DFT results

At the DFT-r2SCAN level, BeHgSe₂ (I4̄2d) (temperature: 300) shows a c-axis phonon thermal conductivity κph at T = 300 K (Boltzmann transport equation, r²SCAN meta-GGA) of 1.43 W/mK.
According to Boltzmann equation in r2SCAN+rVV10, InSe₂ (P2₁/c) has a wave-like tunneling fraction of the lattice thermal conductivity at 300 K from the Boltzmann transport equation with r2SCAN of 8.02 %, a ratio of maximum to minimum directional lattice thermal conductivity at 300 K from the Boltzmann transport equation with the r2SCAN functional of 4.84, a lattice contribution to the thermal conductivity along the least conducting axis at 300 K, calculated by solving the BTE with the r²SCAN functional of 0.63 W/mK, a mean fractional phonon linewidth at T = 300 K from r²SCAN Boltzmann transport calculations of 3.64 % and a r2SCAN BTE lattice thermal conductivity at 300 K, averaged over x, y and z of 1.74 W/mK.
At the r2SCAN+rVV10 level, Sr3(AsO4)2 (R-3m) shows a shear modulus of 48 GPa and an elastic modulus (E) of 124 GPa.
According to phonons at Γ and the response to a field (r2SCAN), AgInSe₃Zn (Cm) has a static dielectric constant used in AMSET of 11.0 and an effective polar phonon energy of 25 meV.